According to harmonic transition-state theory on r2SCAN+rVV10//rev-vdW-DF2, the loss of one O atom from adsorbed MoOCl to the Mo(111) surface, leaving MoCl* and O* (remark: the same calculation in rev-vdW-DF2 missed its lab check on barriers) has a log10 of the forward rate constant in s⁻¹ at 200 °C of 4.0, a log10 of the forward rate constant in s⁻¹ at 300 °C of 5.5, a log10 of the forward rate constant in s⁻¹ at 400 °C of 6.7 and a log10 of the reverse rate coefficient in s⁻¹ per surface site at 300 °C, for unit coverages of the reacting species of 6.6. According to harmonic transition-state theory on rev-vdW-DF2, cyclo[CCHCHCHCHCH]* ⟶ cyclo[CCCHCHCHCH]* + H* on Al₃Ti(110) with Al termination (remark: this method missed its lab check on barriers) has a log10 of the forward rate constant in s⁻¹ at 200 °C of 5.6, a log10 of the forward rate constant in s⁻¹ at 300 °C of 6.8, a log10 of the forward rate constant in s⁻¹ at 400 °C of 7.7 and a log10 of the reverse rate coefficient in s⁻¹ per surface site at 300 °C, for unit coverages of the reacting species of 8.3.